Calculated properties

Task: estimate the scalar-relativistic MP2 result for an isolated As⁰–Bi⁰ atom pair (lowest state found, head-on (180° c.m. scattering), c.m. energies) (remark: not checked against measurements).
Answer: internuclear separation at closest approach for E = 300 eV 0.950 angstrom

Q: What does scalar-relativistic MP2 give for an isolated B⁰–Ir⁰ atom pair (lowest state found, head-on (180° c.m. scattering), c.m. energies) (remark: not checked against measurements)?
A: The internuclear separation at closest approach for E = 1000 eV is 0.4201 angstrom and the internuclear separation at closest approach for E = 3000 eV is 0.2753 angstrom.

Q: What does scalar-relativistic CCSD(T) give for an isolated Rb⁰–Lu⁰ atom pair (lowest state found, head-on (180° c.m. scattering), c.m. energies) (remark: not checked against measurements)?
A: The internuclear separation at closest approach for E = 1000 eV is 0.683 angstrom and the internuclear separation at closest approach for E = 3000 eV is 0.505 angstrom.

Task: estimate the scalar-relativistic Hartree-Fock result for an isolated Zr⁰–Tc⁰ atom pair (lowest state found, head-on (180° c.m. scattering), c.m. energies) (remark: not checked against measurements).
Answer: internuclear separation at closest approach for E = 3000 eV 0.4731 angstrom

Task: estimate the scalar-relativistic PBE0 result for an isolated pair of neutral He and Cd atoms (lowest electronic state found, head-on collision, by centre-of-mass energy) (remark: not checked against measurements).
Answer: internuclear separation at closest approach for E = 1 eV 1.944 angstrom, internuclear separation at closest approach for E = 3 eV 1.554 angstrom, internuclear separation at closest approach for E = 10 eV 1.199 angstrom, internuclear separation at closest approach for E = 30 eV 0.924 angstrom, internuclear separation at closest approach for E = 100 eV 0.649 angstrom and internuclear separation at closest approach for E = 300 eV 0.4485 angstrom

Q: What does scalar-relativistic LDA give for an isolated pair of neutral Ti and Ni atoms (lowest electronic state found, head-on collision, by centre-of-mass energy) (remark: not checked against measurements)?
A: The internuclear separation at closest approach for E = 1000 eV is 0.511 angstrom and the internuclear separation at closest approach for E = 3000 eV is 0.3487 angstrom.

Task: estimate the scalar-relativistic LDA result for an isolated S⁰–Ag⁰ atom pair (lowest state found, head-on (180° c.m. scattering), c.m. energies) (remark: not checked against measurements).
Answer: internuclear separation at closest approach for E = 1 eV 1.686 angstrom, internuclear separation at closest approach for E = 3 eV 1.615 angstrom, internuclear separation at closest approach for E = 10 eV 1.461 angstrom, internuclear separation at closest approach for E = 30 eV 1.257 angstrom, internuclear separation at closest approach for E = 100 eV 1.007 angstrom and internuclear separation at closest approach for E = 300 eV 0.791 angstrom

Task: estimate the scalar-relativistic r2SCAN result for an isolated pair of neutral K and Ru atoms (lowest electronic state found, head-on collision, by centre-of-mass energy) (remark: not checked against measurements).
Answer: internuclear separation at closest approach for E = 1 eV 1.957 angstrom, internuclear separation at closest approach for E = 3 eV 1.752 angstrom, internuclear separation at closest approach for E = 10 eV 1.532 angstrom, internuclear separation at closest approach for E = 30 eV 1.301 angstrom, internuclear separation at closest approach for E = 100 eV 1.027 angstrom and internuclear separation at closest approach for E = 300 eV 0.803 angstrom

Task: estimate the scalar-relativistic CCSD(T) result for an isolated Hg⁰–Pb⁰ atom pair (lowest state found, head-on (180° c.m. scattering), c.m. energies) (remark: not checked against measurements).
Answer: internuclear separation at closest approach for E = 300 eV 1.076 angstrom

Task: estimate the scalar-relativistic ωB97M-V result for an isolated Si⁰–Xe⁰ atom pair (lowest state found, head-on (180° c.m. scattering), c.m. energies) (remark: not checked against measurements).
Answer: internuclear separation at closest approach for E = 1 eV 2.320 angstrom, internuclear separation at closest approach for E = 3 eV 2.061 angstrom, internuclear separation at closest approach for E = 10 eV 1.750 angstrom, internuclear separation at closest approach for E = 30 eV 1.454 angstrom, internuclear separation at closest approach for E = 100 eV 1.108 angstrom and internuclear separation at closest approach for E = 300 eV 0.817 angstrom

Q: What does scalar-relativistic ωB97M-V give for an isolated Na⁰–Ag⁰ atom pair (lowest state found, head-on (180° c.m. scattering), c.m. energies) (remark: not checked against measurements)?
A: The internuclear separation at closest approach for E = 1000 eV is 0.502 angstrom and the internuclear separation at closest approach for E = 3000 eV is 0.3323 angstrom.

Task: estimate the scalar-relativistic Hartree-Fock result for an isolated Na⁰–In⁰ atom pair (lowest state found, head-on (180° c.m. scattering), c.m. energies) (remark: not checked against measurements).
Answer: internuclear separation at closest approach for E = 1000 eV 0.509 angstrom and internuclear separation at closest approach for E = 3000 eV 0.3385 angstrom